Simulation summary

We ran GGA-PBEsol on a (110)-oriented slab of HfTa₂Mn₃ (about 9 Å thick) and found that its magnetic moment is 0.40 Bohr magnetons per atom.
When orthorhombic YWN₃ (No. 40) is calculated with MACE-MPA-0 (machine-learned potential), the atomic volume is 15.1 Å^3/atom.